GGA-PBEsol run on Al2Gd2SrO7 in I4/mmm, neutral O vacancy (V_{O}) (site 2 of 3), relative to the pure elements, supercell of 48 atoms finished: E_form = 6.1 eV
rVV10 run on Sn3S4Te2 in C2/m finished: heat of formation = -0.3 eV per atom